Cl/Si(001)-(2×1), band of the Ge-Si stretch of Si bonded to three Cl and Ge (mixed with the skeletal bend at Si bonded to three Cl and Ge; symmetric Si-Cl stretch of Cl bonded to Si; one mode per cell) at the reacting site after the step SiCl2(g) + Cl* → SiCl3* (at a surface Ge atom next to Si), supercell cross-section 2.4 nm² by rev-vdW-DF2 (remark: the product may have lower forms) → harmonic wavenumber 310 cm-1
SiO₂(101) (α-cristobalite, 4.9 single silanols/nm²), band of the O-H stretch of weakly hydrogen-bonded OH bonded to Si (the higher in wavenumber of 2 such; one mode per cell) at the reacting site before the step Hf-O-H* + HfCl4 → Hf-O-HfCl3* + HCl (earlier: HfCl4 binds at O-H and loses Cl as HCl, then H2O replaces the grafted group's Cl with OH, releasing HCl (three times)), supercell cross-section 1.6 nm² by rev-vdW-DF2 (remark: such values missed their lab check in r2SCAN+rVV10) → harmonic wavenumber 3607 cm-1